Calculations on (10-10) cleavage through a layer of substitutional B on Al sites in hexagonal AlN (aluminum nitride) (P63mc) (WZ phase, B coverage of the plane 1.62 nm⁻² = 1 per 4 primitive surface cells, cell charge q = 0, interlayer distance at the cut 1.79 Å, both surfaces Al–N terminated) with PBEsol on rescaled r2SCAN geometries (remark: not checked against measurements; may depend on the slab's thickness) yield a segregation energy per B atom from the bulk to the relaxed fracture surface (negative for an embrittler) of -2.18 eV, a relaxed (W_sep − W_sep,pure)/W_sep,pure of -12.0 % and a relaxed work of separation W_sep (both surfaces combined) of 4.13 J m-2.